Computed values

When Ba2CuOsO6 (I4/mmm, #139) is calculated with r2SCAN meta-GGA, the Ba-projected mean phonon frequency is 102 1/cm, the Cu-projected mean phonon frequency is 168 1/cm, the Os-projected mean phonon frequency is 194 1/cm and the O-projected mean phonon frequency is 352 1/cm. We ran r2SCAN+rVV10 on LaZnSbS (R-3m, #166) and found that its average phonon frequency ⟨ω⟩ is 140 1/cm, its ΘD from the first moment of the phonon DOS is 268 K, its largest phonon band gap is 31 1/cm, its zero-point energy correction is 26.0 meV per atom and its gravimetric heat capacity at constant volume (298 K) is 0.266 J g⁻¹ K⁻¹. We ran r2SCAN+U on ScMoO4 (Pbcn, #60) and found that its Sc-projected mean phonon frequency is 250 1/cm, its Mo-projected mean phonon frequency is 251 1/cm and its O-projected mean phonon frequency is 433 1/cm. When BaPt2S4 (P21/m) is calculated with r2SCAN meta-GGA, the Ba-projected mean phonon frequency is 70 1/cm, the Pt-projected mean phonon frequency is 123 1/cm and the S-projected mean phonon frequency is 288 1/cm. When Sr3Fe2O7 (I4/mmm) is calculated with r2SCAN+U, the average phonon frequency ⟨ω⟩ is 284 1/cm, the ΘD from the first moment of the phonon DOS is 544 K, the largest phonon band gap is 0 1/cm, the zero-point energy correction is 52.7 meV per atom and the gravimetric heat capacity at constant volume (298 K) is 0.518 J g⁻¹ K⁻¹. When CsCdBr3 (P63/mmc) is calculated with r2SCAN+rVV10, the Cs-projected mean phonon frequency is 43 1/cm, the Cd-projected mean phonon frequency is 98 1/cm and the Br-projected mean phonon frequency is 93 1/cm. When kieserite-type MgSeO4·H2O is calculated with r2SCAN meta-GGA, the Mg-projected mean phonon frequency is 312 1/cm, the H-projected mean phonon frequency is 1707 1/cm, the Se-projected mean phonon frequency is 345 1/cm and the O-projected mean phonon frequency is 458 1/cm. We ran r2SCAN meta-GGA on K4Na2TeO6 (P21/c, #14) and found that its K-projected mean phonon frequency is 143 1/cm, its Na-projected mean phonon frequency is 208 1/cm, its Te-projected mean phonon frequency is 242 1/cm and its O-projected mean phonon frequency is 388 1/cm. When G-phase Hf6Co7Al16 is calculated with r2SCAN meta-GGA, the Hf-projected mean phonon frequency is 110 1/cm, the Co-projected mean phonon frequency is 196 1/cm and the Al-projected mean phonon frequency is 307 1/cm. We ran r2SCAN meta-GGA on MgNiGe (Pnma) and found that its Mg-projected mean phonon frequency is 220 1/cm, its Ni-projected mean phonon frequency is 166 1/cm and its Ge-projected mean phonon frequency is 174 1/cm. When La2Mn2O3Se2 (I4/mmm, #139) is calculated with r2SCAN meta-GGA, the La-projected mean phonon frequency is 132 1/cm, the Mn-projected mean phonon frequency is 151 1/cm, the O-projected mean phonon frequency is 358 1/cm and the Se-projected mean phonon frequency is 124 1/cm. We ran r2SCAN meta-GGA on AuGaCr4S8 (F-43m, #216) and found that its Au-projected mean phonon frequency is 62 1/cm, its Ga-projected mean phonon frequency is 173 1/cm, its Cr-projected mean phonon frequency is 233 1/cm and its S-projected mean phonon frequency is 279 1/cm. When C10H16O4S2 (P-1, #2) is calculated with r2SCAN+rVV10, the C-projected mean phonon frequency is 826 1/cm, the H-projected mean phonon frequency is 1688 1/cm, the O-projected mean phonon frequency is 519 1/cm and the S-projected mean phonon frequency is 285 1/cm. We ran r2SCAN+rVV10 on Pb(OH)Cl (C2/m) and found that its Pb-projected mean phonon frequency is 72 1/cm, its O-projected mean phonon frequency is 369 1/cm, its H-projected mean phonon frequency is 1594 1/cm and its Cl-projected mean phonon frequency is 120 1/cm. When Ba2SiO4 (dibarium silicate) (P21/m, #11) is calculated with r2SCAN meta-GGA, the Ba-projected mean phonon frequency is 101 1/cm, the Si-projected mean phonon frequency is 583 1/cm and the O-projected mean phonon frequency is 420 1/cm. When CdZnGe2As4 (I-4) is calculated with r2SCAN meta-GGA, the Cd-projected mean phonon frequency is 107 1/cm, the Zn-projected mean phonon frequency is 141 1/cm, the Ge-projected mean phonon frequency is 187 1/cm and the As-projected mean phonon frequency is 177 1/cm.